First-principles data

crystal & space group & case & theory & remark & result \\
\hline
substitutional fluorine impurity (F_O) in amorphous In-Ga-Zn-O of composition In:Ga:Zn = 4:1:1 & - & site: O, original bonds: O–In 2.07 Å, O–In 2.10 Å, O–In 2.23 Å & HSE06 (relaxed in HSE06) & a learned potential made the glass; not checked against measurements; one site in one model; includes a lasting rearrangement of the glass & Fermi level, counted upwards from the conduction band minimum, at which the ion takes two electrons and parts into a neutral O vacancy and a distant ion (charge +1) 0.73 eV \\
surface reaction RuF5(a) → RuF4(a) + F(a) on the Al termination of RuAl(100) in the presence of 14.9 preadsorbed Al atoms per nm² & - & slab cell with a surface area of 1.07 nm² & RPBE//rev-vdW-DF2 & the surface itself rearranges; it may split as it lands; the layer is metastable; further bonds break past the saddle; the top lies below the separated reactants or products & activation energy (E$_{a}$) relative to the adsorbed reactant state -0.07 eV \\
the reaction Si3H8* → SiH3SiH2* + SiH3* on Si-terminated IrSi(011) (axes b < a < c) precovered with 7.6 Si per nm² & - & 1.57 nm² cell & RPBE//rev-vdW-DF2 & - & reverse barrier referenced to the products adsorbed separately 1.81 eV; transition-state energy relative to the gas-phase reactant 1.07 eV \\
Si$_{0.5}$Ge$_{0.5}$(100)-(2×1):H (one H per dimer atom) & - & etch step (*Ge)(*Si)(*SiH)GeH + HF(g) → (*Si)(*SiH)GeHF + *GeH (HF breaking the Ge-Ge back bond), initial Ge coordination: H 1.54, Si 2.40, Si 2.46, Ge 2.44 Å, 2.44 Å bond broken, cell area 1.22 nm² & transition-state theory on HSE06-D3(BJ)//r2SCAN+rVV10 with a ωB97M-V cluster correction & r2SCAN+rVV10 missed its lab check on barriers; one random arrangement of the alloy & log₁₀[r(1 Torr, 25 °C)/s⁻¹] for reaction from the gas phase (r per free site) -25.3; log₁₀[r(1 Torr, 250 °C)/s⁻¹] for reaction from the gas phase (r per free site) -13.1; log₁₀[r(1 Torr, 600 °C)/s⁻¹] for reaction from the gas phase (r per free site) -6.5; decadic logarithm of the barrier-crossing rate constant in s⁻¹ from the adsorbed state at 25 °C -19.1; decadic logarithm of the barrier-crossing rate constant in s⁻¹ from the adsorbed state at 250 °C -5.8 \\
AlN(0001), with three F for every four top Al atoms & - & C atom (bonded to H, N and C; C-N 1.35 Å, C-C 1.37 Å) of intact adsorbed pyridine, coverage 1.00 per nm² & r2SCAN+rVV10 & the slab has an unscreened polarization field; a bond of the surface opens & C-H bond distance 1.09 Å; z − z(top heavy atom of the adsorbate-free surface) 0.7 Å \\
PtAl2 & Fm-3m & randomly placed Pt vacancies, 5.8 per 100 lattice sites, or 17% of the Pt sites & PBEsol & - & minimum interatomic distance r$_{min}$ for Pt-Pt pairs 3.91 Å; shortest Pt–Al distance 2.48 Å; minimum interatomic distance r$_{min}$ for Al-Al pairs 2.64 Å \\
gaseous VO & - & name: vanadium monoxide & G0W0@ωB97X-D3(BJ)//ωB97X-D3(BJ) & not checked against measurements & vertical ionization energy from occupied level 1 (counted from the HOMO, degenerate levels as one) 7.4 eV; vertical ionization energy from occupied level 2 (counted from the HOMO, degenerate levels as one) 8.6 eV; vertical ionization energy from occupied level 3 (counted from the HOMO, degenerate levels as one) 11.9 eV; vertical ionization energy from occupied level 4 (counted from the HOMO, degenerate levels as one) 12.1 eV; vertical ionization energy from occupied level 5 (counted from the HOMO, degenerate levels as one) 26.5 eV; vertical ionization energy from occupied level 6 (counted from the HOMO, degenerate levels as one) 27.4 eV \\
β-ZrF4(-111) & - & ligand transfer F* + TiCl4 → Cl* + TiFCl3, which hands Cl to a top Zr atom (originally bonded to 6 F), 1.80 nm² cell & r2SCAN+rVV10 & - & zero-point correction to the activation barrier from the adsorbed state 0.01 eV; ZPE correction to E$_{TS}$ (referenced to separated reactants) 0.02 eV; ZPE correction to the adsorption energy before reaction 0.01 eV; zero-point energy correction to the reaction energy, from separated reactants to separated products 0.00 eV \\